At the r²SCAN level, monoclinic PbNa$_{5}$O$_{5}$ in No. 12 shows a plasma frequency of 1.15 eV, a rms Fermi velocity of 1.71 ×10⁵ m/s, a resistivity times mean free path of 69.4 ×10⁻¹⁶ Ω m², a lowest plasma frequency of 0.67 eV, a highest plasma frequency of 1.53 eV and a resistivity times mean free path along best axis of 40.5 ×10⁻¹⁶ Ω m². According to r²SCAN, tetragonal RhCrNb$_{6}$ in No. 139 has a plasma frequency of 5.27 eV, a rms Fermi velocity of 5.11 ×10⁵ m/s, a resistivity times mean free path of 10.1 ×10⁻¹⁶ Ω m², a lowest plasma frequency of 4.03 eV, a highest plasma frequency of 5.80 eV and a resistivity times mean free path along best axis of 8.38 ×10⁻¹⁶ Ω m². According to r²SCAN, tetragonal Zn$_{4}$ZrLa$_{3}$ in No. 123 has a plasma frequency of 3.28 eV, a rms Fermi velocity of 3.28 ×10⁵ m/s, a resistivity times mean free path of 16.9 ×10⁻¹⁶ Ω m², a lowest plasma frequency of 2.23 eV, a highest plasma frequency of 3.69 eV and a resistivity times mean free path along best axis of 13.8 ×10⁻¹⁶ Ω m². At the r²SCAN level, Ta3Fe8Pt in R3m shows a plasma frequency of 2.64 eV, a rms Fermi velocity of 2.17 ×10⁵ m/s, a resistivity times mean free path of 17.2 ×10⁻¹⁶ Ω m², a lowest plasma frequency of 2.19 eV, a highest plasma frequency of 2.83 eV and a resistivity times mean free path along best axis of 14.9 ×10⁻¹⁶ Ω m².